Simulation summary

According to HSE06 + one-dimensional multiphonon theory, Au on Ga's site in InGaZnO4 [P2/m] (with its cations ordered, net spin 1 μB at charge +1 and 0 μB at charge 0) (remark: other routes probably dominate; such values missed their lab check badly, and real capture can be far faster) has a direct multiphonon capture cross-section at 150 K (hole capture at charge 0) of 7.3e-18 cm², a direct multiphonon capture cross-section at 450 K (hole capture at charge 0) of 3.3e-18 cm², a direct multiphonon capture coefficient at 300 K (hole capture at charge 0) of 3.7e-11 cm³/s and an activation energy of the capture cross-section near 300 K (hole capture at charge 0) of -0.02 eV.